DFT results

formula	symmetry	system	method	total (electronic + ionic) dielectric constant passed to AMSET	effective PO phonon energy ħω_PO [meV]
Pb$_2$In$_6$Ni$_8$TiZr$_5$Hf$_2$Li$_6$	Cm	temperature: 300, bands: hse06, carriers: electrons, doping: 19	phonons at Γ and the response to a field (r2SCAN)	31.4	28
Cu6HfTaTe7I	R3m	temperature: 300, bands: hse06, carriers: electrons, doping: 19	phonons at Γ and the response to a field (r2SCAN+rVV10)	8.6	16
Sn$_4$GaInK$_2$	Cc	temperature: 900, bands: hse06, carriers: electrons, doping: 19	phonons at Γ and the response to a field (r2SCAN+rVV10)	22.0	9
chalcopyrite SnBeAs$_2$	-	-	phonons at Γ and the response to a field (r2SCAN)	13.3	28
Bi$_4$Se$_3$S$_3$	Pmc2$_1$	-	phonons at Γ and the response to a field (r2SCAN+rVV10)	72.7	21
Bi$_3$LaBa$_3$	R3c	temperature: 900, bands: hse06, carriers: holes, doping: 19	phonons at Γ and the response to a field (r2SCAN)	25.5	13
ScBi$_3$S$_6$	R$\bar{3}$	-	phonons at Γ and the response to a field (r2SCAN+rVV10)	33.4	30
Sn2TeSe	Pmc21	temperature: 600, bands: hse06, carriers: electrons, doping: 19	phonons at Γ and the response to a field (r2SCAN+rVV10)	37.9	16